Calculated properties

Compound	Space group	Theory	ΔE_f [eV/atom]	expt.
GeO	Pmma	r2SCAN+rVV10	-1.1	GeO (phase not stated): formation enthalpy -248.9 kJ/mol, or -1.29 eV/atom (anhydrous black form)
Cu₂Zn₃Ga₃	R32	DFT-PBEsol	0.0	-
MgHfN₂	P3m1	r2SCAN+D3(BJ)-ATM	-1.6	-
TaCo₄Al₃	I4/mmm	DFT-PBEsol	-0.6	-